Computed values

Formula & Space group & Functional & Result \\
\hline
Na3POSe3 & Cmc21, orthorhombic & HSE & theoretical direct gap Eg^dir 3.00 eV; theoretical SOC-corrected band gap 2.99 eV \\
Tl2Mn3Br8 & C2/m & HSE & theoretical direct gap Eg^dir 4.38 eV; theoretical SOC-corrected band gap 4.05 eV \\
C2H7N7O3 & Fdd2, orthorhombic & HSE & theoretical direct gap Eg^dir 5.06 eV; theoretical SOC-corrected band gap 4.98 eV \\
KNa2LiBr4 & Cmcm, orthorhombic & HSE & theoretical direct gap Eg^dir 5.51 eV; theoretical SOC-corrected band gap 5.37 eV; theoretical Eg^dir (with SOC) 5.37 eV \\
NaTlHgS2 & C2/m & r2SCAN+rVV10 & theoretical direct gap Eg^dir 1.38 eV; theoretical SOC-corrected band gap 1.14 eV \\
AcCrO4F & C2/m, monoclinic & HSE & theoretical direct gap Eg^dir 4.24 eV; theoretical SOC-corrected band gap 4.08 eV; theoretical Eg^dir (with SOC) 4.24 eV \\
V2MoSe6 & C2/m, monoclinic & HSE & theoretical direct gap Eg^dir 0.23 eV \\
SrRhTeO6 & P-31c, trigonal & HSE & theoretical direct gap Eg^dir 1.89 eV \\